Simulation summary

MVS gives the (101̄0) facet of Al2 Ga3 In1 N6 [No. 157] (slab thickness = 14.5 Å) a conduction band minimum below the vacuum level of 3.58 eV.